Calculated properties

Formula  Space group  Case  Theory  Remark  Result
monoclinic Bi2Sn2Ni3  Cm, #8  P = 9 GPa  PBEsol  -  near-Fermi-level density of states (DOS, window half-width ≈ 0.2 eV) 0.392 states/eV per atom
tetragonal Ti2SrGeO6  P4/mmm, #123  in the SrTi2SnO6 lattice  PBE  -  theoretical smallest valence-to-conduction band gap at the same k-point 2.128 eV
rhombohedral CdSnF4  R-3m, #166  -  PBE  -  static k value 45.4
cubic AlMoWTa  F-43m, #216  -  PBE  -  ΔHf 0.07 eV per atom
SnSSe  P3m1  on the lattice of GeSSe  MACE-MPA-0+D3(BJ) (machine-learned potential)  -  stiffness matrix element C44 12.15 GPa
tetragonal PbZnLa2O6  P4/mmm, #123  -  PBE+D3(BJ)  doubtful: it includes the strain energy of another functional's geometry  ΔHf -1.99 eV per atom
orthorhombic InB2Sb3  Imm2, #44  -  PBE  -  ΔHf 0.36 eV per atom
MgCoO3  Pm-3m  -  PBE+U  -  theoretical E_gap 0.00 eV
rhombohedral AlSc4N5  R-3m, #166  -1.2% uniaxial deformation along [0001]  PBEsol  -  mean transverse normal strain 0.225 %
trigonal CoPtSi  P3m1, #156  -  vdW-DF2  doubtful: it includes the strain energy of another functional's geometry  ΔHf -0.15 eV per atom
HfZrTiO6  Imm2  -  MACE-MPA-0 (machine-learned potential)  without LO-TO splitting  ω_max(Γ) 644 cm⁻¹
rock-salt titanium(IV) carbide  Fm-3m, #225  P = 6 GPa  PBEsol  -  near-Fermi-level density of states (DOS, window half-width ≈ 0.2 eV) 0.148 states/eV per atom
orthorhombic PdPtCo2  Cmmm, #65  +1% uniaxial deformation along [001]  PET-OMat-S (machine-learned potential)  -  volume per atom 13.4 Å^3/atom
Zr3N2  R-3c  +3.6% shear strain between [0001] and [1-100]  PBE  -  mean nearest-neighbour distance 2.253 angstrom; shortest bond length from Zr to its first coordination sphere 2.242 angstrom; longest Zr bond length in the first coordination shell 2.343 angstrom
hexagonal ZrHf  P-6m2, #187  +1.5% (0001) biaxial strain  LDA  -  theoretical E_gap 0.00 eV
hexagonal TiAlGeN  P-6m2, #187  P = 6 GPa  rev-vdW-DF2  -  near-Fermi-level density of states (DOS, window half-width ≈ 0.2 eV) 0.285 states/eV per atom